First-principles data

| formula | symmetry | functional | remark | E_form [eV atom⁻¹] |
|---|---|---|---|---|
| NbSiC2 | P63mc | DFT (LDA) | - | 0.15 |
| ordered In0.5Ga0.5S | R3m | PET-MAD-S 1.6 (machine-learned potential) | doubtful: it includes the strain energy of another functional's geometry | -0.73 |